Crystal; System; Theory; Result
the 180° domain wall on (11-20) in wurtzite AlN; the armchair inversion boundary, at +3% biaxial strain across the polar axis; r²SCAN+rVV10; "mean bond length d_av of Al away from the domain wall 1.918 Å; avg. Al bond length, DW region 1.914 Å; Al mean bond length (moving domain wall, transition state) 1.927 Å"
the 180° domain wall on (21-30) in wurtzite Al0.954B0.046N; an IDB* with a kink every 2½ cells, whose step moves those kinks, one random arrangement of 216 sites; r²SCAN+rVV10; "mean bond length d_av of Al away from the domain wall 1.887 Å; mean bond length d_av of B away from the domain wall 1.663 Å; avg. Al bond length, DW region 1.880 Å; avg. B bond length, DW region 1.652 Å"